Computed values

PBE0-D3(BJ)//ωB97X-D3(BJ) predicts that the gas-phase dissociation GeEtCl3 → GeEtCl2 + Cl (remark: not checked against measurements) has a bond dissociation energy at 0 K of 3.96 eV.
PBE0-D3(BJ)//ωB97X-D3(BJ) gives the homogeneous gas-phase protolytic reaction between ZrCl₄ and N₂H₄ producing Zr(NH₂NH)Cl₃ and HCl (remark: the same calculation in ωB97M-V missed its lab check on activation energies; the saddle lies below the separated products) a 298 K activation enthalpy for the singlet channel measured from the separated-reactant asymptote of 16.3 kJ/mol.